Simulation summary

With HSE06, we obtain for LaAuMgSb2 (space group P3m1) a calculated band gap of 0.28 eV.
Calculations on Zr3AlC (space group Pm-3m) with HSE06 yield a calculated band gap of 0.00 eV.
With HSE06, we obtain for CaPd2Au4 (space group I4/mmm) a calculated band gap of 0.00 eV.
Calculations on AcZn2PN4 (space group I-42m) ((100) in-plane biaxial strain of +2.25%) with SCAN0 yield a calculated band gap of 3.46 eV.